First-principles data

Er2CoGe2 [#12]
functional: r2SCAN
minimum cobalt–germanium bond distance d_min: 2.37 Å
minimum erbium–germanium bond distance d_min: 2.89 Å